First-principles data

| Compound | Symmetry | System | Theory | Remark | Result | experiment |
|---|---|---|---|---|---|---|
| cubic Mo | Im3̄m | (110) slab, 15.7 Å film | PBE | - | mean nearest-neighbor separation 2.686 Å; height difference between the highest and lowest nuclei in the film 13.21 Å; shortest interatomic distance 2.648 Å | - |
| monoclinic Al₅GaSb₆ | Pm | neutral vacancy on the Sb sublattice (VSb) (site 3 of 6), 24-atom cell | PBEsol | - | average nearest-neighbor outward relaxation at the defect site -0.254 Å; greatest distance moved by any host atom 0.806 Å | - |
| monoclinic AsGa₃Sb₂ | Cm | neutral vacancy on the Ga sublattice (VGa) (next to 1 As and 3 Sb), 30-atom cell | HSE06 | - | total magnetization of the cell 1 μB; max. atomic spin moment m_s 0.154 μB | - |
| NbWS4 | C2/m | - | LDA | doubtful | electronic density of states near the Fermi level (within about 0.4 eV) 0.431 states/eV per atom | - |
| BC8 Ge | - | substitutional Al atom (AlGe), 1 in 32 | LAK | doubtful: it includes the strain energy of another functional's geometry | substitutional energy 0.26 eV | - |
| monoclinic Hf₂O₈TiV | Pm | - | HSE06 | doubtful | computed largest energy gap near the Fermi level 2.769 eV | - |
| orthorhombic AgAs₂CuS₂ | Pmn2₁ | neutral Cu on the S site (CuS) (next to 3 Ag and 1 As), 24-atom cell, from the pure elements | PBE | - | defect formation enthalpy ΔH_f 2.03 eV | - |
| hexagonal MoS₄V | P6̄m2 | Sb on the vanadium site (Sb_V), 1 in 4 | r2SCAN+D3(BJ) | - | electronic density of states near the Fermi level (within about 0.4 eV) 0.128 states/eV per atom; spin polarization near E_F 23.14 %; total magnetization of the cell 3.868 μB; max. atomic spin moment m_s 1.271 μB | - |
| tetragonal Ge₃PbSi₂ | I4̄m2 | (100) slab, 6.2 Å film | PBE | - | γ_surf 0.68 J m-2 | - |
| zinc-blende SeZn | F4̄3m | (110) slab, 13.9 Å film | PBEsol | - | γ_surf 0.42 J m-2 | surface energy = 0.6 J/m² ((110) face, fracture energy, fracture experiments) |
| Na2CrO4 | Cmcm | Cd substituting for Na (4-fold site), 1 in 12 | r2SCAN+rVV10 | - | total magnetization of the cell 1 μB; max. atomic spin moment m_s 0.548 μB | - |
| monoclinic Se₅Te | C2 | Sb on the Se site (SbSe) (site 3 of 3), 5% Sb | PBE+D3(BJ) | - | length of lattice vector a 7.118 Å; cell length b 4.051 Å; c-axis lattice parameter 10.58 Å; average of the 2 shortest interatomic distances from the doping site 2.678 Å; volume change per atom -0.488 % | - |